Calculations on the (100) surface of ordered BaHf$_{0.75}$Ti$_{0.25}$O$_{3}$ [Amm2, orthorhombic] (top layer HfO$_{2}$, then BaO, HfO$_{2}$, BaO and HfO$_{2}$, from the bulk band edges) with HSE06 yield an IP of 6.5 eV.